| crystal | space group | case | method | remark | net spin on the atom (in its Voronoi cell) [electrons] | net s spin on the atom (in its PAW sphere) [electrons] | net p spin on the atom (in its PAW sphere) [electrons] | net d spin on the atom (in its PAW sphere) [electrons] |
|---|---|---|---|---|---|---|---|---|
| 4H-SiC | P6$_{3}$mc | complex formed by a F substitutional on C and a N substitutional on C, 4H polytype, charge +1, spin 1/2, on the hexagonal site of C and the quasi-cubic site of C, about C1 symmetry, nucleus: Si with 3 C at 1.87 to 1.99 Å, 3.11 Å from the atom with the most spin | HSE06 hybrid DFT | this charge is never the stable one | 0.061 | -0.005 | -0.003 | 0.016 |